Computed values

1. Zn3P2S8 [P-4n2]: r2SCAN meta-GGA ΔE_f -0.58 eV/atom
2. BaLa2O4 [Fd-3m], barium vacancy defect (VBa): r²SCAN with HSE06 band edges number of singly occupied orbitals in the +2 charge state 2, number of singly occupied orbitals in the +1 charge state 1, number of singly occupied orbitals in the 0 charge state 0.00, number of singly occupied orbitals in the -1 charge state 1, number of singly occupied orbitals in the -2 charge state 0.00
3. Sb2TeSe2(01-18) slab [R-3m], Se termination above Sb, from the bulk band edges: r²SCAN+rVV10 electron affinity 4.31 eV
4. Ta6C3N(01-12) slab [R3], 2 Ta termination above CN: r2SCAN meta-GGA work function 3.62 eV
5. CuScS2(10-12) slab [P3m1], S termination above Sc, from the bulk band edges: HSE06 hybrid DFT valence band maximum below the vacuum level 5.54 eV
6. dolomite-type barium titanium borate, barium-site lanthanum (LaBa): r²SCAN with HSE06 band edges (remark: further charges may be stable; The perfect crystal gains by a distortion that a defect or a carrier set off in another calculation, so it is probably unstable at 0 K, and these numbers are for the undistorted form) trap level E_t − E_v (+1/0) 3.35 eV, trap depth E_c − E_t (+1/0) 0.89 eV
7. La5Cu4AuAl15(001) slab [I4mm], Cu termination above 2 Al, Al, La, Cu, 2 Al, Al, La, Cu, 2 Al, Al, La and Au: r2SCAN meta-GGA work function 4.51 eV
8. MgCd2Te3(101) slab [Cc], MgCd2Te3 termination above MgCd2Te3: r²SCAN+rVV10 averaged surface energy E_surf 0.41 J m⁻², isotropic part of the mean tensile surface stress 0.2 N/m
9. YSeCl [Pmmn]: HSE06 hybrid DFT calculated monolayer energy gap 3.27 eV
10. indium monophosphide, ruthenium hopping between interstitial positions, 1+ charge state, unpaired electrons: 3: CCSD(T) embedded in RPA+ (remark: The search reached its limit of time before it had tried every likely hop, so a lower path is likelier than usual; The program warned of embedding_open_shell_cut) migration energy E_m for 3D transport 0.63 eV
11. Ni2FeO2(BO3) [Pbam]: r²SCAN+U calculated lowest direct bandgap 1.93 eV
12. Y3Ga5O12 [Ia-3d], Cl on O's site, in the growth that favours it most: r²SCAN with HSE06 band edges formation energy in the +1 charge state with the Fermi level at the valence band maximum -1.34 eV, formation energy in the -1 charge state with the Fermi level at the valence band maximum 8.31 eV